DFT-PBE gives Ba2SrTi3O9 in Pmm2 (+1.5% shear strain between [100] and [001]) (remark: doubtful: the cells may differ in a second way, such as a distortion that only some of them made, so their differences needn't come from the stated change) a theoretical electronic band gap of 2.0 eV.

DFT (LDA) gives As$_{3}$Ga$_{2}$In$_{2}$N in No. 6 (biaxial ε$_{∥}$ = -0.5%, (100) plane) a theoretical electronic band gap of 0.0 eV.

DFT-PBE gives CaSn in No. 63 (uniaxially strained by +2% along [001]) a DOS near E$_{F}$ (about ±0.2 eV) of 0.511 states/eV per atom, an energy difference ΔE with respect to the unstrained lattice of 2.002 meV atom⁻¹ and a uniaxial stress (tension positive) of 1.116 GPa.

PBE+U predicts that Ge$_{3}$KO$_{9}$V in No. 188 has a ΔE$_{f}$ of -2.2 eV atom⁻¹.

GFN1-xTB (tight binding) gives Al$_{2}$GaIn$_{2}$P$_{5}$ in No. 8 (biaxial ε$_{∥}$ = -1%, (010) plane) an energy difference ΔE with respect to the unstrained lattice of 1.903 meV atom⁻¹ and an average in-plane normal stress (+ tensile, − compressive) of -1.319 GPa.

HSE06@PBE predicts that Ge2HfN4 in Pm has a theoretical E$_{g}$ (direct) of 2.935 eV.

DFT-PBEsol predicts that MoTa$_{2}$ in No. 164 has a lowest zone-center optical phonon frequency (negative if imaginary) of 122.7 1/cm.

SevenNet-0 (machine-learned potential) gives La$_{3}$O$_{6}$Sc in No. 156 (remark: without LO-TO splitting) a highest phonon wavenumber at q = 0 (without LO–TO splitting) of 610 1/cm.